Calculated properties

At the DFT (r2SCAN) level, a Bi-for-Ga substitution (Bi_Ga) in hexagonal GaN (charge +2) shows a d(Bi–N) for the 3 closest N atoms of 2.11 Å, a Bi–N bond-stretching force constant (3 nearest N neighbours) of 13.5 eV/Å², an interatomic distance r(Bi–N) to the 4th closest N atom of 2.12 Å and a bond-stretching force constant k between Bi and its 4th closest N atom of 12.5 eV/Å².